{"compound": "Ba2CLi2S", "space_group": "P-6m2", "method": "HSE06@PBE", "calculated widest gap near the Fermi level [eV]": 1.051, "calculated gap between filled and empty levels [eV]": 1.051}
{"compound": "MoWSi4", "space_group": "Cmmm", "system": "(010) surface, 11.7 Å film", "method": "PBEsol", "work function [eV]": 4.49}